Calculated properties

At the r2SCAN+rVV10 level, a substitutional Co impurity at the Al site in GaAlSb2 (P-4m2, #115) (an ordered alloy) shows a distance from the Co atom to its nearest neighbour, Sb (charge 0) of 2.51 Å, a displacement of the Co atom from the lattice site (charge 0) of 0.03 Å, a distance from the Co atom to its nearest neighbour, Sb (charge -1) of 2.53 Å and a displacement of the Co atom from the lattice site (charge -1) of 0.02 Å. At the LAK on r2SCAN geometries level, an O atom (bonded to 4 In; 3.04 Å from the defect) at an O vacancy holding one H (charge +1; as H on metal; the missing O was bonded to 4 In; nearest metals In at 2.1 Å, In at 2.2 Å, In at 2.4 Å, In at 2.8 Å and Zn at 3.7 Å) in amorphous indium zinc oxide with an atomic In:Zn ratio of 2:1 (remark: such values missed their lab check; a learned potential made the glass; the structure isn't a minimum in HSE06) shows a quadrupole coupling C_Q of ¹⁷O of 2.38 MHz. According to HSE06, the Sn–N complex (Sn_Ga–N_As) in zinc-blende gallium arsenide (in its lowest form at each charge) (remark: the pair may not be bound) has a transition level above the valence band top at a hydrostatic volume change of -1.5% (+1/0) of 1.021 eV, a transition level above the valence band top at a hydrostatic volume change of +1.5% (+1/0) of 0.975 eV, a transition level above the valence band top at -2% biaxial strain in the (001) plane in the most favourable orientation (+1/0) of 0.936 eV, a transition level above the valence band top at +2% biaxial strain in the (001) plane in the most favourable orientation (+1/0) of 0.815 eV, a transition level above the valence band top at -1% strain under uniaxial stress along [110] in the most favourable orientation (+1/0) of 0.924 eV and a transition level above the valence band top at +1% strain under uniaxial stress along [110] in the most favourable orientation (+1/0) of 0.930 eV. At the LDA + Kubo-Greenwood on PBEsol geometries level, randomly placed Pt atoms on Al sites in platinum dialuminide (PtAl2) (Fm-3m, #225) (5.8 per 100 lattice sites, or 9% of the Al sites, atoms at rest, averaged over directions) (remark: spin-orbit coupling, which is left out, would probably raise it) shows a residual resistivity of 30.2 μΩ cm and a residual resistivity per defect concentration of 5.2 μΩ cm per % of sites. At the r2SCAN+rVV10 level, the etch step *Ta + *F → TaF(g) (the Ta is an adatom, and takes F from the terrace) on Ta(110) with 0.8 F per nm² on its terrace (1.23 nm² cell) (remark: its electronic state is in doubt) shows a zero-point correction to the reaction energy (to the separated products) of -0.04 eV. At the LAK ΔSCF on r2SCAN geometries level, a Ga atom (neighbours O at 1.86, 1.87 and 1.88 Å; H at 1.62 Å; nearest metal Ga at 3.03 Å; 1.62 Å from the defect) at an O vacancy holding two H (charge +2; as one H on metal and a hydroxyl; the missing O was bonded to 3 Ga; nearest metals Ga at 1.7 Å, Ga at 2.1 Å, Ga at 2.9 Å, Ga at 3.3 Å and Ga at 3.4 Å) in Ga2O3 in the amorphous state (remark: not checked against measurements; a learned potential made the glass; without the cell's charged background, about 0.2 eV higher per unit of positive charge) shows a core-level Ga 2p binding-energy shift (relative to its element's mean in the defect-free film) of 0.53 eV. According to HSE06 on r2SCAN geometries, a Ga atom (bonded to 5 O; 3.42 Å from the defect) at interstitial H (charge -1; as a hydroxyl; nearest metals Ga at 2.3 Å, Zn at 2.4 Å, Ga at 2.6 Å, Ga at 3.1 Å and Zn at 3.2 Å) in amorphous Ga-Zn oxide (Ga:Zn = 5:1) (remark: such values missed their lab check; a learned potential made the glass; metals trap two of the electrons) has a quadrupole coupling C_Q of ⁷¹Ga of -27.7 MHz. According to HSE06, a substitutional Y impurity at the Si site in 4H-silicon carbide (on the quasi-cubic site of Si, net spin 1 μB at charge 0 and 0 μB at charge -1) (remark: from an extrapolated curve; such barriers missed their lab check, and real ones can be far lower) has a classical capture barrier from the configuration-coordinate curves (hole capture at charge -1) of 0.12 eV. At the r2SCAN on r2SCAN+rVV10 geometries level, intact adsorbed (3-aminopropyl)triethoxysilane on NH2/NH-terminated β-Si3N4(0001) with 6.0 NH2 nm⁻² and 6.0 NH nm⁻² (coverage 0.67 per nm²) shows a shift of the vacuum level by the adsorbate (relative to the adsorbate-free surface) of -0.11 eV. At the r2SCAN+rVV10 level, the reaction HCl(g) → HCl(surface, split or whole) on diamond(100)-(2×1), with one H on each dimer atom, after adsorbing 4.0 HCl per nm² (1.01 nm² cell) (remark: this method missed its lab check on metals; a rebuilt layer, which a real surface needn't reach) shows a mean reaction energy (from zero up to this coverage) of 0.02 eV and a mean reaction energy (from 3.0 per nm² up to this coverage) of -0.27 eV. According to r2SCAN, As on Si's site next to interstitial Ni in diamond cubic Si (Fd-3m) (net spin 0 μB at charge +1 and 1 μB at charge 0) (remark: the pair isn't bound at some charges; depends on the cell's size; such values missed their lab check) has an emission width at 0 K (hole capture at charge 0) of 0.03 eV. According to CCSD(T)//ωB97X-D3(BJ), the gas-phase EI fragmentation pathway WF5(OH) + e⁻ → WF4(OH) + F⁺ + 2e⁻ (remark: not checked against measurements) has a thermochemical threshold energy at 0 K of 22.08 eV. According to rev-vdW-DF2//r2SCAN+rVV10, the reaction (O)2Zr(NEtMe)2* + H2O → (O)2Zr(NEtMe)(OH)* + HNEtMe (co-reactant's ligand exchange; following O-H* + Zr(NEtMe)4 → O-Zr(NEtMe)3* + HNEtMe and then O-H* + O-Zr(NEtMe)3* → (O)2Zr(NEtMe)2* + HNEtMe; the grafted Zr is bonded to four O of the surface) on monoclinic ZrO2(-111) with a bridging hydroxyl coverage of 4.5 OH/nm² (1.33 nm² cell) (remark: not checked against measurements; the reference surface relaxed to a lower form) has a reaction energy (from the separated reactants to the separated products, at the best site found) of -0.60 eV. At the HSE06 level, the O–Y complex (O_i–Y_Al) in alpha-alumina (charge -1, spin 1/2, about C1 symmetry, nucleus: O with 3 Al at 1.84 to 2.00 Å and 1 O at 1.86 Å, with the most spin) (remark: this charge is never the stable one) shows a principal ¹⁷O hyperfine value (smallest in size) of 26.8 MHz, a principal ¹⁷O hyperfine value (middle in size) of 27.4 MHz, a principal ¹⁷O hyperfine value (largest in size) of -244 MHz and a core-polarization part of the isotropic ¹⁷O hyperfine coupling of 76.9 MHz. According to TASK on r2SCAN geometries, anatase TiO2 (I41/amd) with W on 6.25% of the Ti sites (1.8×10²¹ cm⁻³) (periodic array of neutral dopants, at the undoped r2SCAN lattice, no spin-orbit coupling) (remark: not checked against measurements) has a magnetic moment per dopant of 1.01 μB, a magnetic moment on W of 0.53 μB and a magnetic moment on W's neighbors of -0.08 μB. According to r2SCAN with a full core hole, an O atom (neighbours Zn at 1.91 Å (which has 4 O), Zn at 1.97 Å (4 O), In at 2.02 Å (6 O)) in amorphous InGaZnO4 cooled from the melt at 3 K/ps (defect-free, quenched sample 2, rearranged to a lower form, 1 eV broadening, energy scale calibrated to ZnO's measured peak) (remark: not checked against measurements; a learned potential made the glass) has a peak cross-section of the O K-edge absorption (1st of 5 peaks) of 0.94 Mb, a peak cross-section of the O K-edge absorption (2nd of 5 peaks) of 0.73 Mb, a peak cross-section of the O K-edge absorption (3rd of 5 peaks) of 0.72 Mb, a peak cross-section of the O K-edge absorption (4th of 5 peaks) of 0.44 Mb and a peak cross-section of the O K-edge absorption (5th of 5 peaks) of 0.39 Mb. At the rev-vdW-DF2//r2SCAN+rVV10 level, the ligand transfer F* + CCl4 → Cl* + CFCl3, which hands Cl to a top In atom (originally bonded to 6 F) on InF3(01-12) surface (1.17 nm² cell) (remark: not checked against measurements; includes a rearrangement after desorption) shows a desorption energy of the gaseous product of -0.09 eV. At the r2SCAN level, an O atom (bonded to 3 In; 2.95 Å from the defect) at interstitial H (charge -1; as H on metal; nearest metals Zn at 1.7 Å, In at 1.8 Å, In at 2.6 Å, In at 3.3 Å and Ga at 3.7 Å) in amorphous In-Ga-Zn oxide (In:Ga:Zn = 3:2:1) (remark: not checked against measurements; a learned potential made the glass; usually not the lowest form at this charge; without the cell's charged background, about 0.2 eV higher per unit of positive charge; with the core hole its sign may differ) shows an initial-state O 1s binding-energy shift (relative to its element's mean in the defect-free film) of -0.41 eV and an initial-state O 1s binding-energy shift (relative to the same atom without the defect) of 0.04 eV. According to rev-vdW-DF2, the reaction Hf(HN(CH3)2)(N(CH3)2)2Cp(NH)* → Hf(N(CH3)2)2Cp(NH)* + HN(CH3)2* on Hf/N-terminated HfN(100) (remark: this method missed its lab check; the barrier may be far too high, as the path may not begin at the reactant's lowest pose; no saddle, as the path falls straight to the products) has an energy of the proposed path's top above the adsorbed reactant of 0.78 eV. At the PBEsol on HSE06 geometries level, the Mn–As complex (Mn_Ga–As_N) in wurtzite gallium nitride (P63mc, #186) (charge +1, spin 3/2, about Cs symmetry, nucleus: Ga with 4 N at 1.94 to 1.99 Å, 3.19 Å from the atom with the most spin, mean of 2 alike) (remark: the isotropic part lacks core polarization) shows an isotropic ⁶⁹Ga hyperfine coupling a of 13.9 MHz and an axial ⁶⁹Ga hyperfine coupling b (A∥ = a + 2b) of 0.76 MHz. According to r2SCAN molecular dynamics, one impact of a neutral 50 eV Ar atom on α-quartz SiO2(0001) with 9.7 geminal silanols per nm², after adding 2.8 HF per nm² (incident along the normal, on a line that passes 1.49 Å from H 2.4 Å above the top and 1.65 Å from O 1.6 Å above the top, slab at 0 K, at the moment of the greatest force on the projectile) (remark: one trajectory, not a mean) has a force on the projectile of 38.3 eV/Å, a distance from the projectile to the nearest O atom of 1.47 Å and a depth of the projectile (below the host's highest atom, negative above it) of -0.86 Å. At the rev-vdW-DF2//r2SCAN+rVV10 level, the reaction N-H* + Ti(OiPr)4 → N-Ti(OiPr)3* + iPrOH (first ligand exchange) on AlN(10-10) surface with one NH2 bonded to each topmost Al atom and one H to each topmost N atom (0.93 nm² cell) (remark: not checked against measurements) shows an adsorption energy before reaction (negative if bound) of -1.06 eV, a reaction energy (from the separated reactants to the separated products) of 0.12 eV, a reaction energy (from the separated reactants to the separated products, at the best site found) of -0.09 eV, a reaction energy (from the separated reactants to the adsorbed products, before desorption) of -0.38 eV and a desorption energy of the gaseous product of 0.50 eV. At the HSE06 on r2SCAN geometries level, an In atom (bonded to 5 O; 3.77 Å from the defect) at an O vacancy holding one H (charge -1; as H on metal; the missing O was bonded to 1 In, 1 Ga and 1 Zn; nearest metals Zn at 1.5 Å, In at 2.1 Å, Ga at 2.5 Å, Zn at 3.3 Å and Zn at 3.4 Å) in a-InGaZnO (In:Ga:Zn = 5:1:3) (remark: such values missed their lab check, which had only other elements; a learned potential made the glass; it may ionize in a larger cell; metals trap two of the electrons, and in HSE06 such forms are almost never as stable as charge +1; the sign means little, as η is near 1) shows a quadrupole coupling C_Q of ¹¹⁵In of 353 MHz. At the ωB97M-V/SMD//B3LYP-D4 level, the aqueous-phase reaction of H3PO4 with the cyclic silicon nitride cluster SiF2NH(SiH2NH)3 that breaks the Si–N bond of SiF2-NH (3 further explicit waters, etchant at 1 mol/L, an alternative to the lowest path found, associative path) (remark: this method missed its lab check; ωB97M-V's Si-N barriers are far below those from measured etch rates) shows a Gibbs energy barrier at 25 °C (largest rise from the reactants or any minimum reached first) of 51.1 kJ/mol. At the HSE06 level, the oxygen-vacancy–hydrogen complex near the interface of Al2O3-capped Al0.25Ga0.75N(0001) (0.8 Å into the amorphous Al2O3 from interface 1, the Ga face, (0001), of Al0.25Ga0.75N against Al2O3) (remark: one site in one model; not checked against measurements) shows a binding energy (positive if bound) relative to a free H atom (charge +1 before and after) of 3.47 eV and a binding energy (positive if bound) relative to a free H atom (Fermi level at the CBM of Al0.25Ga0.75N) of 2.07 eV. At the rev-vdW-DF2 level, SiCl4* → SiCl3* + Cl* on NiSi2(111), Si-terminated, 5.2 CH2CHCH2 nm⁻² precoverage (1.15 nm² cell) (remark: the layer has a lower arrangement that the search missed; the surface itself rearranges; the search may have missed a lower arrangement of the layer; the barrier may be too low, as DFT didn't follow the whole path) shows a Si-Cl distance in the transition state (breaking bond) of 2.71 Å, a magnitude of the transition state's imaginary frequency (rigid slab) of 79 cm-1, a net Bader charge on the adsorbate in the transition state of -0.70 e and a zero-point correction to the forward barrier of -0.04 eV. At the PBEsol on r2SCAN geometries level, a substitutional Ge impurity at the C site in tungsten carbide (WC) (P-6m2, #187) (remark: not checked against measurements) shows a solution energy (against bulk Ge and diamond) of 4.61 eV. According to LAK on r2SCAN geometries, an O atom (bonded to 3 In and 1 Zn; 3.34 Å from the defect) at interstitial H (charge -1; as a hydroxyl; nearest metals Zn at 2.4 Å, Zn at 2.4 Å, In at 2.6 Å, In at 2.7 Å and Zn at 2.7 Å) in amorphous indium zinc oxide with an atomic In:Zn ratio of 1:2 (remark: such values missed their lab check; a learned potential made the glass; it may ionize in a larger cell; metals trap two of the electrons, and in HSE06 such forms are almost never as stable as charge +1; includes a lasting rearrangement of the glass) has a quadrupole coupling C_Q of ¹⁷O of 1.95 MHz. At the PBEsol level, P21/c ZrO2 with 12.5% of the cations replaced by Al, charge-balanced by O vacancies at 3.12% site concentration (clamped to the polar phase's (001) plane at +2% biaxial strain, in its own lowest orientation, one quasi-random Zr28Al4O62 cell) (remark: not checked against measurements) shows a mean static permittivity (at fixed strain) of 20.6, a static permittivity normal to the film (at fixed strain, with its long axis in the film's plane and its twofold axis in the film's plane) of 22.4, a mean optical permittivity of 5.04, a lowest principal static permittivity (at fixed strain) of 17.6, a middle principal static permittivity (at fixed strain) of 20.4 and a highest principal static permittivity (at fixed strain) of 23.6. According to G0W0@ωB97X-D3(BJ)//ωB97X-D3(BJ), gaseous YCp2(SH) (name: bis(cyclopentadienyl)(sulfanyl)yttrium) (remark: not checked against measurements) has a binding energy of occupied level 1 (counted from the highest, with levels of like energy grouped) of 8.7 eV, a binding energy of occupied level 2 (counted from the highest, with levels of like energy grouped) of 8.7 eV, a binding energy of occupied level 3 (counted from the highest, with levels of like energy grouped) of 8.9 eV, a binding energy of occupied level 4 (counted from the highest, with levels of like energy grouped) of 9.1 eV, a binding energy of occupied level 5 (counted from the highest, with levels of like energy grouped) of 9.3 eV and a binding energy of occupied level 6 (counted from the highest, with levels of like energy grouped) of 12.5 eV. According to r2SCAN, N on O's site near the interface of amorphous Al2O3 on amorphous InGaZnO4 (6.5 Å into the amorphous InGaZnO4 from interface 1) (remark: one site in one model; one charge is only metastable; the glass itself may hold the carrier; includes a wider rearrangement of the stack; the same calculation in HSE06 missed its lab check) has a transition level above valence band of amorphous InGaZnO4 (+4/+3) of -0.45 eV. At the harmonic transition-state theory on r2SCAN+rVV10//rev-vdW-DF2 level, the elementary step CH3CCH* + * → CH3CC* + H* on W(110) (remark: the same calculation in rev-vdW-DF2 missed its lab check on barriers) shows a log10 of the forward rate constant in s⁻¹ (200 °C) of 2.2, a log10 of the forward rate constant in s⁻¹ (300 °C) of 4.2, a log10 of the forward rate constant in s⁻¹ (400 °C) of 5.6, a log10 of the backward rate constant in s⁻¹ (300 °C, per site at unit coverages) of 2.2 and a log10 of the reaction probability per collision from the gas (300 °C) of 0.0.